* RbPbFeF5 (space group Imma): r²SCAN magnetic moment 0.6 Bohr magnetons per atom
* Zr2SnMoS8 (space group P2/m): HSE calculated band gap 0.0 eV